Formula, Case, Functional, Remark, Segregation energy from a substitutional site in bulk Rh (negative if bound) [eV]
Co at the fcc Rh Σ5 (310)[001] symmetric tilt GB, "substitutional at a Rh site 2.3 Å from the GB plane, one solute per 0.91 nm²", r2SCAN, this method missed its lab check, -0.04